Simulation summary

Task: estimate the PBE+U result for Gd2RuSn2 (C2/m).
Answer: formation energy -0.56 eV per atom